With r²SCAN, we obtain for cubic CmZrO4 [Fd-3m] a D_calc of 9.26 g/cc, an energy above the convex hull of competing phases of 57 meV/atom and a cohesive energy per atom of 6.80 eV per atom.

Calculations on triclinic ZnHg15Ag8GdB7Se32 [P1] with r²SCAN+rVV10 yield a D_calc of 7.31 g/cc, an energy above the convex hull of competing phases of 67 meV/atom and a cohesive energy per atom of 2.95 eV per atom.

Calculations on RuIr [R-3m] with r²SCAN yield a D_calc of 17.56 g/cc, an energy above the convex hull of competing phases of 29 meV/atom, a cohesive energy per atom of 6.73 eV per atom and an electronic DOS g(EF) of 0.85 per eV per atom.

Calculations on Ti5TaC3 [C2/m] with r²SCAN yield a D_calc of 6.34 g/cc, an energy above the convex hull of competing phases of 28 meV/atom, a cohesive energy per atom of 6.75 eV per atom and an electronic DOS g(EF) of 0.53 per eV per atom.

With r²SCAN, we obtain for tetragonal Cu4Si [I4/m] a D_calc of 8.09 g/cc, an energy above the convex hull of competing phases of 32 meV/atom and an electronic DOS g(EF) of 0.25 per eV per atom. Measurements on Cu4Si (phase not stated) find a density of 7.53 g/cm³.

Calculations on monoclinic Sn2Ru10Ti5Si3 [C2/m] with r²SCAN+rVV10 yield a D_calc of 9.35 g/cc, an energy above the convex hull of competing phases of 24 meV/atom and a cohesive energy per atom of 6.48 eV per atom.

Calculations on monoclinic TlNaAs4O12 [C2/m] with r²SCAN+rVV10 yield a D_calc of 6.03 g/cc, an energy above the convex hull of competing phases of -53 meV/atom and a cohesive energy per atom of 4.16 eV per atom.

Calculations on orthorhombic WCsNSe2 [Pbcm] with r²SCAN+rVV10 yield a D_calc of 5.55 g/cc, an energy above the convex hull of competing phases of 74 meV/atom and a cohesive energy per atom of 4.68 eV per atom.

With r²SCAN, we obtain for tetragonal BeIr2Si [P4/mmm] a D_calc of 14.76 g/cc, an energy above the convex hull of competing phases of 130 meV/atom, a cohesive energy per atom of 6.30 eV per atom and an electronic DOS g(EF) of 0.30 per eV per atom.

Calculations on monoclinic IrNiAsSe3 [Pc] with r²SCAN yield a D_calc of 8.65 g/cc, an energy above the convex hull of competing phases of 59 meV/atom and a cohesive energy per atom of 4.11 eV per atom.

With r²SCAN, we obtain for Ca2CuGa2P3 [P-6m2] a D_calc of 3.88 g/cc, an energy above the convex hull of competing phases of 9 meV/atom and a cohesive energy per atom of 3.86 eV per atom.

Calculations on Ti5NbN4 [Pmmm] with r²SCAN yield a D_calc of 5.60 g/cc, an energy above the convex hull of competing phases of 58 meV/atom, a cohesive energy per atom of 6.48 eV per atom and an electronic DOS g(EF) of 0.55 per eV per atom.